Mg2InN [R-3m] by DFT (r2SCAN) -> mean density of states in a window of roughly ±0.2 eV centred on EF 0.201 states/eV per atom, avg. Fermi velocity vF 7.222 10⁵ m/s
C₁₄H₁₂Ag₂F₆N₄O₄ [#2] by r2SCAN+rVV10 -> directional harmonic mean hole mass ⟨1/mh*⟩⁻¹ 2.833 m_e
AgAuIn₄ [#51] by r2SCAN+SOC -> theoretical energy band gap 0.0 eV
Pd₆SiSb [#123] by DFT (r2SCAN) -> enthalpy of formation -0.4 eV/atom
Sc2CoIn8 [P4/mmm] by DFT (PBEsol) -> enthalpy of formation -0.3 eV/atom
L12 LaSn₃ by AM05 (remark: doubtful) -> mean density of states in a window of roughly ±0.2 eV centred on EF 0.575 states/eV per atom
GeSe₃ [#11], +1.6% biaxial strain parallel to (001) by HLE17 -> theoretical Eg^dir 0.488 eV
CaAg₆Sb₂ [#123] by hybrid DFT (HSE06) -> theoretical energy band gap 0.0 eV
La₄TaAs₂Te [#10] by DFT (r2SCAN) -> atomic volume 31 Å³ per atom
Ag₆Si₂O₇ [#13], [010] axis strained by +3%, remaining dimensions unchanged by DFT (PBEsol) -> median energy of optical transitions 4.598 eV, total energy per atom referenced to zero strain 3.137 meV/atom, axial stress under uniaxial loading (tensile positive) 2.747 GPa
rock-salt LuBi, -1.5% [001] uniaxial strain by PET-OMAD-S (machine-learned potential) (remark: without LO-TO splitting) -> highest optical phonon frequency at Γ 111 cm^-1
Y2NiPdAs2 [Pmc21], +1.6% uniaxial strain along [010], other dimensions held by DFT (PBEsol) -> mean density of states in a window of roughly ±0.4 eV centred on EF 0.377 states/eV per atom, total energy per atom referenced to zero strain 2.658 meV/atom, axial stress under uniaxial loading (tensile positive) 3.166 GPa